Simulation summary

DFT (r2SCAN) gives Ca$_{2}$SiO$_{4}$ in Fd$\bar{3}$m a magnetization M of 0.0 μ_B/atom. DFT (r2SCAN) predicts that Ru$_{2}$CaO$_{5}$ in P4$_{2}$/mnm has a magnetization M of 0.0 μ_B/atom. r2SCAN+U predicts that Fe$_{2}$LiSbO$_{6}$ in Cmc2$_{1}$ has a magnetization M of 0.0 μ_B/atom. r2SCAN+rVV10 predicts that CdAlGeAs3 in Pc has a magnetization M of 0.0 μ_B/atom.